DFT results

Q: What does rev-vdW-DF2//r2SCAN+rVV10 give for the reaction TiCl4 → TiCl3* + Cl* at a full inhibitor layer of acetylacetone (enol) (bound by Hacac → C5H7O2* + ½ H2; 2.5 per nm²) on pristine Ru(0001) (1.57 nm² supercell) (remark: not checked against measurements; from a constrained structure, not a true saddle; other bonds change too; the inhibitors move aside, over an unknown barrier; the top may be a constrained point on the way into the layer)?
A: The ΔE‡ relative to the separated reactants is -0.37 eV and the ΔE_TS, inhibited minus uninhibited surface, each at its best site is 2.40 eV.

Q: What does HSE06-D3(BJ)//r2SCAN+rVV10 give for the reaction Mo(CO)6 → Mo(CO)5* + CO at a full inhibitor layer of (dimethylamino)trimethylsilane (bound by SiMe3(NMe2) + H* → SiC3H9* + C2H7N; 2.8 per nm²) on amorphous SiO2 with 4.1×10¹⁴ OH/cm² (1.45 nm² supercell) (remark: not checked against measurements; one patch of a glass that a learned potential made; the slab has a lower form)?
A: The ΔE‡ relative to the separated reactants is 1.59 eV, the ΔE‡ (from the adsorbed state) is 2.21 eV, the ΔE_TS, inhibited minus uninhibited surface, each at its best site is 1.34 eV, the reaction energy with the products still adsorbed, referenced to the separated reactants is 1.07 eV and the overall energy change of reaction from isolated reactants to isolated products is 1.09 eV.

Task: estimate the r2SCAN+rVV10 result for the reaction Ta-N + H2O → Ta-OH + H-N of one molecule with one Ta-N bond in amorphous Ta3N5 (lowest found in a search over such bonds) (remark: barely checked against measurements; a learned potential made the glass; probably about 0.2 eV too low, to judge by coupled cluster on molecules; the search is unsure in glasses with a metal; the molecule may have easier ways to react; the attacked bond doesn't fully break).
Answer: ΔE‡ (relative to the separated gas molecule and glass) -0.44 eV

Task: estimate the optB88-vdW//r2SCAN+rVV10 result for the reaction MoCl5 → MoCl4* + Cl* at a full inhibitor layer of acetone (bound by acetone → C3H5O* + ½ H2; 4.6 per nm²), less one molecule per cell, on pristine Mo(110) (1.54 nm² supercell) (remark: not checked against measurements; from a constrained structure, not a true saddle; other bonds change too; the inhibitors move aside, over an unknown barrier).
Answer: ΔE‡ relative to the separated reactants -3.36 eV and ΔE‡ (from the adsorbed state) 1.06 eV